Computed values

Compound, Space group, Case, Theory, Result
La2Ag3Au2, C2/m, -, r2SCAN meta-GGA, V_zz at the Au nucleus 21.7 ×10²¹ V/m²; asymmetry parameter of the electric field gradient at Au 0.23
LiYPtGe2, "I-4m2, tetragonal", -, r2SCAN meta-GGA, V_zz at the Pt nucleus -4.83 ×10²¹ V/m²; asymmetry parameter of the electric field gradient at Pt 0.00
Pd2AgAu3In3, "P-62m, hexagonal", 197Au Mössbauer spectrum, r2SCAN meta-GGA, quadrupole splitting (QS) at the Au site 0.37 mm/s; V_zz at the Au nucleus 3.40 ×10²¹ V/m²; asymmetry parameter of the electric field gradient at Au 0.35
Mg3PdAu2Ga3, "P-62m, hexagonal", 197Au Mössbauer spectrum, r2SCAN meta-GGA, quadrupole splitting (QS) at the Au site 2.69 mm/s; V_zz at the Au nucleus 25.4 ×10²¹ V/m²; asymmetry parameter of the electric field gradient at Au 0.00
RbPtGe2, "Cmcm, orthorhombic", -, r2SCAN meta-GGA, asymmetry parameter of the electric field gradient at Ge 0.57
Hf4PtGa, "P4/mcc, tetragonal", -, r2SCAN meta-GGA, V_zz at the Hf nucleus 12.8 ×10²¹ V/m²; asymmetry parameter of the electric field gradient at Hf 0.15; magnitude of the Hf quadrupole coupling constant 1047 MHz; maximum hafnium nuclear quadrupole resonance (NQR) frequency 224 MHz; V_zz at the Pt nucleus -14.1 ×10²¹ V/m²; asymmetry parameter of the electric field gradient at Pt 0.00
AgCuHgGeS4, "I-4, tetragonal", -, GW (G₀W₀@HSE06), calculated minimum direct energy gap 1.32 eV; calculated SOC-corrected band gap 1.29 eV; calculated spin-orbit-corrected direct band-gap energy 1.29 eV
La3CuO2S3, "Pnma, orthorhombic", using the r²SCAN-relaxed structure, G₀W₀@HSE06, calculated band gap 2.3 eV
KHgI3·H2O, "Pna2_1, orthorhombic", -, r2SCAN+rVV10, V_zz at the Hg nucleus -17.1 ×10²¹ V/m²; asymmetry parameter of the electric field gradient at Hg 0.87
Sc5TiZn4, "P4/mmm, tetragonal", -, r2SCAN with spin–orbit coupling, m_orb(Ti) for M ∥ c -0.013 μ_B; orbital moment of Ti for a-axis magnetisation -0.017 μ_B
LiPdIrF6, "P-31c, trigonal", -, r2SCAN meta-GGA, V_zz at the Ir nucleus -5.06 ×10²¹ V/m²; asymmetry parameter of the electric field gradient at Ir 0.00
2H-vanadium ditelluride, -, -, r2SCAN with spin–orbit coupling, m_orb(Te) for M ∥ c 0.010 μ_B; orbital moment of V for a-axis magnetisation 0.016 μ_B; orbital moment of Te for a-axis magnetisation 0.015 μ_B
CaLa2Pt, "Cmcm, orthorhombic", -, r2SCAN meta-GGA, V_zz at the Pt nucleus 19.1 ×10²¹ V/m²; asymmetry parameter of the electric field gradient at Pt 0.88
C6H16Br6N4O4Re, "P-1, triclinic", -, r2SCAN with spin–orbit coupling, rhenium orbital moment m_orb for the [−0.53 1 0.22] spin direction -0.055 μ_B; rhenium orbital moment m_orb for the [−0.47 −0.38 1] spin direction -0.054 μ_B
ScP3O9 (scandium metaphosphate), "Cc, monoclinic", -, r2SCAN meta-GGA, "rms displacement of Sc along the a axis at 298 K 0.074 Å; r.m.s. amplitude of vibration of scandium parallel to the b axis at 298 K 0.080 Å; root mean square atomic displacement (Sc, ∥ c, 298 K) 0.077 Å; rms displacement of P along the a axis at 298 K 0.077 Å; r.m.s. amplitude of vibration of phosphorus parallel to the b axis at 298 K 0.078 Å; root mean square atomic displacement (P, ∥ c, 298 K) 0.079 Å"
Ti2Pt2Zn, P4/mbm, -, r2SCAN meta-GGA, V_zz at the Pt nucleus 18.8 ×10²¹ V/m²; asymmetry parameter of the electric field gradient at Pt 0.46